DFT results

B1 magnesium oxide, Fe on the Mg site, charge +2, spin 2, about D4h symmetry, nucleus: Mg with 6 O at 2.05 to 2.16 Å, 3.01 Å from the atom with the most spin, mean of 8 alike | PBEsol on HSE06 geometries (remark: the isotropic part lacks core polarization) | isotropic ²⁵Mg hyperfine coupling a: -0.24 MHz | axial ²⁵Mg hyperfine coupling b (A∥ = a + 2b): -0.18 MHz